formula  space group  case  functional  remark  result
ordered Hf₀.₅Zr₀.₅O₂  #7  Si-vacancy pair (Si_Hf–V_O), O site, CN = 2 Hf + 1 Zr, ⟨d⟩ = 2.11 Å, M = 0 μB (q = 0) and 1 μB (q = -1), metastable geometry for q = 0  r2SCAN meta-GGA  -  generalized coordinate change ΔQ, charge states 0/-1 4.51 amu^½ Å; maximum atomic displacement between charge states 0 and -1 0.62 Å
monoclinic zirconium dioxide  -  Sc-vacancy pair (Sc_Zr–V_O), lowest-energy configuration for each charge state  r2SCAN meta-GGA  not checked against measurements  lowest eigenvalue of the elastic dipole tensor in charge state +1, with the Fermi level at the VBM (positive for lattice expansion) -5.7 eV; intermediate principal value of the elastic dipole tensor (positive = expansive) for charge state +1, Fermi level at the VBM -1.0 eV; maximum eigenvalue of the elastic dipole tensor Pij for q = +1 and EF = E_VBM (positive = expansive) 1.2 eV
atomic Cl adsorbed on Si-terminated C54-TiSi2(111) precovered with 3.9 (Cp) per nm²  -  1.82 nm² cell  rev-vdW-DF2  the surface itself rearranges; the layer has a lower arrangement that the search missed  nearest-neighbour Cl_ads–Si_surf distance 2.39 Å; nearest-neighbour Cl_ads–Ti_surf distance 2.46 Å
uncovered (111) face of platinum  -  Cl atom (in Cl3Si; bonded to Si; one of 3 alike) of reacted Si2Cl6 (split into Cl3Si (on Pt), Cl2Si (on Pt) and Cl (on Pt)), areal coverage of 0.94 per square nanometer  r2SCAN+rVV10  other products may be lower  bonded Cl–Si distance 2.05 Å; z coordinate relative to the highest non-hydrogen atom of the slab without adsorbate 3.3 Å
rock-salt magnesium oxide  -  Al-B pair (Al_Mg–B_Mg), charge +2, atom: O with 1 B at 1.41 Å and 4 Mg at 2.17 to 2.25 Å, 1.4 Å from the defect  r2SCAN meta-GGA  -  ground-state Bader charge of O -1.66 e; Bader charge difference Δq of O (defective minus pristine crystal) 0.01 e
gaseous TePh2  -  name: diphenyltellurium  binary-encounter-Bethe (BEB) theory on G0W0 levels//ωB97X-D3(BJ)  this method missed its lab check  maximum of the total ionization cross section σ_ion(E) for electron collisions 34.0 Å²
amorphous indium gallium oxide with an atomic In:Ga ratio of 2:1  -  Ga atom (with a share of the trapped electrons; neighbours O at 1.93, 1.93, 2.01 and 2.05 Å; nearest metal In at 2.86 Å; 1.86 Å from the defect) at an O vacancy (charge 0; the missing O was bonded to 1 In and 2 Ga; nearest metals In at 1.5 Å, Ga at 1.9 Å, In at 3.2 Å, Ga at 3.2 Å and Ga at 3.4 Å)  HSE06 ΔSCF on r2SCAN geometries  not checked against measurements; a learned potential made the glass; includes a lasting rearrangement of the glass  core-electron binding energy shift ΔCEBE of Ga 2p from the Ga mean in the defect-free film -0.44 eV
GaN (wurtzite), Mg content 8.33% and Zr content 8.33% of cation sites  -  uniform switching path through layered-hexagonal, (0001) film, ε_biax = -2%, one quasirandom Ga₄₀Mg₄Zr₄N₄₈ cell  HSE06 on r2SCAN+rVV10 geometries  -  calculated band-gap energy (at the transition state) 3.02 eV
InGaZnO₄ (amorphous, low density, 5.53 g/cm³)  -  O atom (bonded to 1 In and 2 Ga; to 1 In, 2 Ga and 1 Zn without the defect; 2.52 Å from the defect) at interstitial H (charge +1; as a hydroxyl; nearest metals In at 2.7 Å, In at 2.8 Å, In at 3.0 Å, Ga at 3.2 Å and Ga at 3.3 Å)  LAK on r2SCAN geometries  such values missed their lab check; a learned potential made the glass; includes a lasting rearrangement of the glass  NQCC C_Q for ¹⁷O 5.78 MHz
gas-phase ligand exchange Ru(CH2CHCH2)2(cod) + SiH3N(CH3)2 → Ru(CH2CHCH2)(N(CH3)2)(cod) + SiH3CH2CHCH2  -  cod: 1,5-cyclooctadiene  PW6B95-D3(BJ)//ωB97X-D3(BJ)  not checked against measurements  ΔH_rxn at 298 K 144.3 kJ mol⁻¹
amorphous indium zinc oxide with an atomic In:Zn ratio of 1:3  -  In atom (bonded to 4 O and 1 H; to 5 O without the defect; 2.02 Å from the defect) at an O vacancy holding one H (charge +1; as H on metal; the missing O was bonded to 1 In and 3 Zn; nearest metals Zn at 1.8 Å, In at 2.1 Å, Zn at 2.5 Å, Zn at 2.6 Å and Zn at 2.9 Å)  r2SCAN meta-GGA  not checked against measurements; a learned potential made the glass; without the cell's charged background, about 0.2 eV higher per unit of positive charge; with the core hole its sign may differ  initial-state contribution to the In 1s binding energy shift from the average over In atoms in the defect-free film 0.12 eV; In 1s BE shift (initial state only, same atom, defective minus pristine) 0.45 eV
Cu3Sn  Pmmn  cleavage on the (011) plane, D0a structure, axes b < c < a, cut between atomic planes 0.61 Å apart, with Cu outermost on both sides  RPBE on rescaled r2SCAN geometries  not checked against measurements  work of cleavage into two relaxed (1×1) surfaces 1.653 J/m^2; unrelaxed work of separation (both surfaces combined) 1.973 J/m^2; ideal cleavage strength (rigid separation, estimated at the opening where the r2SCAN stress peaks) 13.0 GPa
amorphous indium zinc oxide with an atomic In:Zn ratio of 2:1  -  Zn atom (bonded to 4 O; 3.90 Å from the defect) at an O vacancy (charge +2; the missing O was bonded to 2 In and 1 Zn; nearest metals In at 2.4 Å, Zn at 2.6 Å, In at 2.8 Å, In at 3.0 Å and In at 3.1 Å)  r2SCAN meta-GGA  not checked against measurements; a learned potential made the glass; without the cell's charged background, about 0.2 eV higher per unit of positive charge; with the core hole its sign may differ  initial-state contribution to the Zn 1s binding energy shift from the average over Zn atoms in the defect-free film -0.29 eV; Zn 1s BE shift (initial state only, same atom, defective minus pristine) -0.21 eV
wurtzite aluminum nitride  #186  Li dopant on an Al site, μ_tot(q = 0) = 2 μB, μ_tot(q = -1) = 1 μB  r2SCAN meta-GGA  this method missed its lab check  acceptor ionization energy (0/-) 0.65 eV; (0/-) CTL below the CBM 4.25 eV
F/Si(100)-(2×1) (1 ML, one F per dimer atom)  -  C atom (in C2H5O; bonded to 3 H and C) of reacted Si(OEt)4 (split into C6H15FO3Si (with F from the slab, with no bond to the surface) and C2H5O (on Si)), areal coverage of 0.85 per square nanometer  PBEsol ΔSCF on r2SCAN+rVV10 geometries  its lab check passed, but had no case like this; other products may be lower  C 1s binding energy (referenced to the vacuum level of the adsorbate-free surface, calibrated to one measured line) 290.03 eV
the gas-phase protolysis Ta(CH3)3Cl2 + CH3OH → Ta(CH3O)(CH3)3Cl + HCl  -  -  ωB97M-V//ωB97X-D3(BJ)  -  quantum tunnelling correction factor at 100 °C from the Eckart model for the highest transition state 1.4; quantum tunnelling correction factor at 200 °C from the Eckart model for the highest transition state 1.2; quantum tunnelling correction factor at 300 °C from the Eckart model for the highest transition state 1.2; quantum tunnelling correction factor at 400 °C from the Eckart model for the highest transition state 1.1
SiH₂I₂* scission to SiH₂I* + I* on Si-terminated PtSi (011) (axis convention b < a < c) precovered by 15.8 Si nm⁻²  -  supercell area of 1.58 nm²  RPBE//rev-vdW-DF2  the search may have missed a lower arrangement of the layer; the reactant is unbound in this method, so this means little  ETS − EIS, with the adsorbed reactant as initial state 0.34 eV
Pd substituted for a single top-layer Si atom at the Mo/Si-terminated (110) face of the tetragonal phase of MoSi₂  -  -  rev-vdW-DF2  this method missed its lab check on pure metals  energy to replace one silicon atom with palladium using the elemental solids as reservoirs -0.29 eV; energy change on moving the impurity to this site from an equivalent site 4.5 Å below the surface -2.55 eV
amorphous InGaZnO_x (In/Ga/Zn molar ratio 5/1/3)  -  O atom (neighbours Ga at 1.80 Å (which has 4 O), In at 2.18 Å (6 O), In at 2.19 Å (6 O)), sample 6, generated by quenching, no defect introduced, smeared by 1 eV, energy axis anchored to the peak position measured for ZnO  r2SCAN with a full core hole  not checked against measurements; a learned potential made the glass  O K-edge absorption cross section at the 1st of 3 peaks 1.18 Mb; σ_abs at O K-edge peak 2 of 3 0.72 Mb; O K-edge absorption cross section at the 3rd of 3 peaks 0.33 Mb
C (carbon)  #227  Al-O pair (Al_C–O_C), charge 0, spin 1/2, about Cs symmetry, nucleus: O with 2 C at 1.45 Å and 1 Al at 1.71 Å, part of the defect, 2.09 Å from the atom with the most spin  r2SCAN on HSE06 geometries  in a test radical the isotropic part was over 25% off the all-electron value  isotropic hyperfine parameter a for ¹⁷O -184 MHz; anisotropic ¹⁷O hyperfine coupling constant b (A∥ = a + 2b) -12.7 MHz
surface step SiH₃N(CH₃)₂(ads) → N(CH₃)₂(ads) + SiH₃(ads) on Co/Si-terminated CoSi(100) with a preadsorbed Cl coverage of 8.5 nm⁻²  -  supercell area of 1.17 nm²  harmonic transition-state theory on rev-vdW-DF2  this method missed its lab check on clean surfaces' barriers; the surface itself rearranges; the layer rearranges into a higher form than its reference, and a lower one may exist; a lower path, on which other bonds change too, may exist; only an estimate, as no saddle converged; may be too fast, as any rise to the separated fragments isn't counted  log10 of the rate constant of the forward reaction in s⁻¹ at 200 °C -28.4; log10 of the rate constant of the forward reaction in s⁻¹ at 300 °C -21.8; log10 of the rate constant of the forward reaction in s⁻¹ at 400 °C -17.2; log10 of the reactive sticking probability at 300 °C, assuming no blocking by the layer -34.8
amorphous In-Zn oxide (In:Zn = 5:1)  -  O atom (bonded to 3 In; 3.99 Å from the defect) at interstitial H (charge -1; as H on metal; nearest metals Zn at 1.7 Å, In at 1.9 Å, In at 2.3 Å, In at 3.1 Å and In at 3.4 Å)  LAK on r2SCAN geometries  such values missed their lab check; a learned potential made the glass; usually not the lowest form at this charge  NQCC C_Q for ¹⁷O 2.01 MHz
clean α-Al₂O₃(0001)  -  surface O atom (bonded to 3 Al, and to S of the adsorbate; 0.1 Å below the adsorbate-free surface's top heavy atom) beside reacted SF4 (split into F3S (on O) and F (on Al)), areal coverage of 0.73 per square nanometer  HSE06 ΔSCF on r2SCAN+rVV10 geometries  its lab check passed, but had no case like this; other products may be lower  O 1s binding energy (referenced to the vacuum level of the adsorbate-free surface, calibrated to one measured line) 535.76 eV; O 1s binding energy shift relative to the substrate peak 0.52 eV
amorphous In-Ga-Zn oxide (In:Ga:Zn = 2:3:1)  -  Ga atom (neighbours O at 1.81, 1.81, 1.84 and 1.86 Å; nearest metal Ga at 3.16 Å), defect-free, quenched sample 6  HSE06 ΔSCF on r2SCAN geometries  not checked against measurements; a learned potential made the glass  core-electron binding energy shift ΔCEBE of Ga 2p from the Ga mean in the defect-free film 0.15 eV